Calculated properties

Formula  Space group  Case  Method  Computed direct band gap [eV]  experiment
La<sub>4</sub>S<sub>2</sub>TeSeH<sub>4</sub>  C2/m  under biaxial strain of +0.75% in the (010) plane  HSE06  2.839  -
Cs<sub>2</sub>SrCdBi<sub>2</sub> intermetallic  P-4m2  keeping the Cs<sub>2</sub>SrMgBi<sub>2</sub> lattice  HSE12  0.883  -
Li<sub>3</sub>BrICl  Cc  under biaxial strain of +1.5% in the (100) plane, other dimensions fixed  WC  4.250  -
Mg<sub>3</sub>CdZn<sub>4</sub>S<sub>8</sub> (magnesium cadmium zinc sulfide)  P3m1  -  HSE06  2.914  -
K<sub>2</sub>NaVO<sub>8</sub> (potassium sodium vanadium oxide)  I-42m  -  HSE06  3.204  -
PtCs2Cl2Br2  Pmm2  under biaxial strain of -1% in the (001) plane  TPSS  2.009  -
InGaAl3As5  Imm2  -  HSE06  1.812  -
GaSb (gallium antimonide)  -  -  PBE0  1.461  band gap 0.72 eV (cubic, 300 K)